## Si(100)-(2×1), with one OH and one H on each dimer, and every OH on the same side of the row, reaction Ru(tmm)(CO)3 → Ru(tmm)(CO)2* + CO (Ru(tmm)(CO)3 = tricarbonyl(trimethylenemethane)ruthenium), 1.18 nm² cell
r2SCAN+rVV10 results
remark: this method missed its lab check on barriers
energy barrier with respect to the adsorbed state: 1.73 eV
TS energy relative to separated reactants: 1.17 eV

## clean Rh(111), reaction Ru(EtCp)2 → C14H17Ru* + H* (by C-H scission; Ru(EtCp)2 = bis(ethylcyclopentadienyl)ruthenium) at a full inhibitor layer of (dimethylamino)trimethylsilane (bound by SiMe3(NMe2) → SiC5H14N* + ½ H2; 2.0 per nm²), 0.99 nm² cell, gas at 10 Pa
transition-state theory on rev-vdW-DF2//r2SCAN+rVV10 results
remark: not checked against measurements; its electronic state is in doubt; r2SCAN+rVV10's magnetism here may be an artefact; with estimated vibrations
log10 of the backward rate constant (s⁻¹) at 250 °C: 6.7
log10 of the reactive sticking coefficient at 250 °C: -5.5

## bare Cu(111), reaction [C5H7O2]* + Ru(PhEt)(Et-chd) → [C5H7O2]Ru(PhEt)* + Et-chd (Ru(PhEt)(Et-chd) = (1-ethyl-1,4-cyclohexadiene)(ethylbenzene)ruthenium) at a full inhibitor layer of acetylacetone (enol) (bound by Hacac → C5H7O2* + ½ H2; 2.7 per nm²), less one molecule per cell,, 1.48 nm² cell, gas at 10 Pa
transition-state theory on rev-vdW-DF2//r2SCAN+rVV10 results
remark: not checked against measurements; from a constrained structure, not a true saddle; the constraint may raise the top; the true top may be higher; with estimated vibrations
log10 of the net rate per site in s⁻¹ at 150 °C, for this reaction in the absence of competing ones: -8.4
log10 of the net rate per site in s⁻¹ at 250 °C, for this reaction in the absence of competing ones: -6.7
log10 of the net rate per site in s⁻¹ at 350 °C, for this reaction in the absence of competing ones: -5.5

## amorphous SiO₂ film surface with an areal OH density of 4.1/nm², reaction [C7H5O2]* + MoCl5 → Cl* + [C7H5O2]MoCl4 at a full inhibitor layer of benzoic acid (bound by PhCOOH + OH* → C7H5O2* + H2O; 3.4 per nm²), less one molecule per cell,, 1.45 nm² cell, gas at 10 Pa
transition-state theory on r2SCAN+rVV10 results
remark: not checked against measurements; one patch of a glass that a learned potential made; the slab has a lower form; with estimated vibrations
log10 of the net rate per site in s⁻¹ at 250 °C, for this reaction in the absence of competing ones: -10.4
log10 of the net rate per site in s⁻¹ at 400 °C, for this reaction in the absence of competing ones: -8.4
log10 of the net rate per site in s⁻¹ at 550 °C, for this reaction in the absence of competing ones: -7.1

## bare Co(0001), MoCl5 adsorbed on a full inhibitor layer of butanal (bound by butanal → C4H7O* + ½ H2; 6.1 per nm²), 1.47 nm² cell, gas at 10 Pa
transition-state theory on r2SCAN+rVV10 results
remark: not checked against measurements; the adsorbed precursor is ionized, so this holds only at about one per cell; with estimated vibrations
log10 of the equilibrium fractional coverage by the intact molecule at 400 °C, ignoring reactions: -4.7

## bare Pnma-NiSi(010) (b < a, c), reaction MoO2Cl2 → MoOCl2* + O* at a full inhibitor layer of butanethiol (bound by BuSH → C4H9S* + H*; 4.4 per nm²), less one molecule per cell,, 1.13 nm² cell, gas at 10 Pa
transition-state theory on optB88-vdW//r2SCAN+rVV10 results
remark: not checked against measurements; from a constrained structure, not a true saddle; the rate leaves out the wait in a deeper state, so may be far too fast; the reference layer relaxed to a lower form; the slab has a lower form; the top may be a constrained point on the way into the layer; with estimated vibrations
log10 of the net rate per site in s⁻¹ at 250 °C, for this reaction in the absence of competing ones: 1.8
log10 of the net rate per site in s⁻¹ at 400 °C, for this reaction in the absence of competing ones: 0.3
log10 of the net rate per site in s⁻¹ at 550 °C, for this reaction in the absence of competing ones: -2.3

## AlN(0001), with NH2 on three in four of the top Al atoms and NH3 on the rest, carrying the product of Ru(chd)(CO)3 → Ru(chd)(CO)2* + CO, reaction Ru(chd)(CO)2* + H2 → Ru(chd)(CO)(H2)* + CO (with further changes of bonds), 1.00 nm² cell
r2SCAN+rVV10 results
remark: not checked against measurements; the polar slab has an unscreened field; the reference surface relaxed to a lower form; the surface rearranged as it relaxed
reaction energy from the separated reactants to the adsorbed products: 1.38 eV
net reaction energy with reactants and products at infinite separation: 1.57 eV
by-product desorption energy: 0.19 eV

## amorphous Si₃N₄ surface with 4.3 NH₂ nm⁻² and 4.3 NH nm⁻², reaction N-H* + Si(NCO)4 → N-Si(NCO)3* + HNCO, 1.16 nm² cell
HSE06-D3(BJ)//r2SCAN+rVV10 results
remark: not checked against measurements; its edge-sharing tetrahedra may be unusually reactive; one patch of a glass that a learned potential made; the slab has a lower form
reaction energy from the separated reactants to the adsorbed products: -1.55 eV
net reaction energy with reactants and products at infinite separation: -0.96 eV
by-product desorption energy: 0.59 eV

## (1̄11) facet of monoclinic HfO₂ bearing 2.3 terminal and 2.3 bridging hydroxyl (OH) groups per square nanometer, reaction OH* + BuSH → SBu* + H2O (BuSH = butanethiol), 1.31 nm² cell, gas at 10 Pa
transition-state theory on optB88-vdW//r2SCAN+rVV10 results
remark: r2SCAN+rVV10 missed its lab check on sticking probabilities; a lower path may exist; with estimated vibrations
log10 of the net rate per site in s⁻¹ at 150 °C, for this reaction in the absence of competing ones: 2.2
log10 of the net rate per site in s⁻¹ at 250 °C, for this reaction in the absence of competing ones: 2.5
log10 of the net rate per site in s⁻¹ at 350 °C, for this reaction in the absence of competing ones: 2.4
log10 of the net rate per site in s⁻¹ at 450 °C, for this reaction in the absence of competing ones: 2.4

## bare WC(0001), ending in W, reaction Hf(NMe2)4 → C8H23HfN4* + H* (by C-H scission; Hf(NMe2)4 = tetrakis(dimethylamido)hafnium) at a full inhibitor layer of aniline (bound by aniline → C6H6N* + ½ H2; 3.4 per nm²), 0.88 nm² cell
optB88-vdW//r2SCAN+rVV10 results
remark: not checked against measurements; from a constrained structure, not a true saddle; the layer has a lower form
TS energy relative to separated reactants: 1.04 eV
inhibitor-induced shift in transition-state energy (inhibited minus uninhibited surface, each at its best site): 3.99 eV

## bare Ru(0001), reaction Ru(acac)3 → C15H20O6Ru* + H* (by C-H scission; Ru(acac)3 = tris(acetylacetonato)ruthenium) at a full inhibitor layer of bis(dimethylamino)dimethylsilane (bound by SiMe2(NMe2)2 → SiC6H17N2* + ½ H2; 1.9 per nm²), 1.57 nm² cell
rev-vdW-DF2//r2SCAN+rVV10 results
remark: not checked against measurements
TS energy relative to separated reactants: -0.04 eV
energy barrier with respect to the adsorbed state: 0.90 eV
inhibitor-induced shift in transition-state energy (inhibited minus uninhibited surface, each at its best site): 2.85 eV
reaction energy from the separated reactants to the adsorbed products: -0.80 eV

## TiN(111) with a full layer of O in the places of the next N, and H on one O in three, carrying the product of O-H* + MoOCl₄ → O-MoOCl₃* + HCl, reaction MoOCl3* + H2 → MoHOCl2* + HCl, 0.93 nm² cell
RPBE//r2SCAN+rVV10 results
remark: not checked against measurements; the precursor's own reaction is doubtful; the reference surface relaxed to a lower form
TS energy relative to separated reactants: 1.19 eV
reaction energy from the separated reactants to the adsorbed products: 0.57 eV
net reaction energy with reactants and products at infinite separation: 0.64 eV
by-product desorption energy: 0.07 eV

## bare β-Mo2N(001), MoO2Cl2 adsorbed, 1.44 nm² cell
RPBE//r2SCAN+rVV10 results
remark: not checked against measurements; its electronic state is in doubt; r2SCAN+rVV10's magnetism here may be an artefact; the slab has a lower form
energy of molecular adsorption, with negative values meaning bound: -3.26 eV

## amorphous Al₂O₃ film surface with an areal OH density of 7.2/nm², reaction O-H* + InMe3 → O-InMe2* + CH4 (InMe3 = trimethylindium) at a full inhibitor layer of (dimethylamino)trimethylsilane (bound by SiMe3(NMe2) + H* → SiC3H9* + C2H7N; 2.7 per nm²), 1.11 nm² cell, gas at 10 Pa
transition-state theory on HSE06-D3(BJ)//r2SCAN+rVV10 results
remark: not checked against measurements; one patch of a glass that a learned potential made; the separated products may be too high; the slab has a lower form; with estimated vibrations
Arrhenius activation energy for product desorption into the gas phase at 250 °C: 0.20 eV
250 °C desorption rate constant of the gaseous product, as log10(k/s⁻¹): 12.8

## hydroxylated h-La₂O₃(0001) with 10.0 OH nm⁻², reaction MoF6 → MoF5* + F*, 1.20 nm² cell
HSE06-D3(BJ)//r2SCAN+rVV10 results
remark: not checked against measurements; other bonds change too; the slab has a lower form; the surface has many forms, and lower ones may exist
reaction energy from the separated reactants to the adsorbed products: -3.43 eV

## amorphous InGaZnO₄ film surface with an areal OH density of 6.9/nm², bis(ethylcyclopentadienyl)ruthenium adsorbed on a full inhibitor layer of aniline (bound by aniline + OH* → C6H6N* + H2O; 4.3 per nm²), 1.16 nm² cell
transition-state theory on optB88-vdW//r2SCAN+rVV10 results
remark: not checked against measurements; one patch of a glass that a learned potential made; the slab has a lower form; with estimated vibrations
molecular desorption activation energy from the local Arrhenius slope at 250 °C: 0.90 eV
log10 of the first-order rate constant for molecular desorption in s⁻¹ at 150 °C: 7.4
log10 of the first-order rate constant for molecular desorption in s⁻¹ at 250 °C: 9.5
log10 of the first-order rate constant for molecular desorption in s⁻¹ at 350 °C: 10.9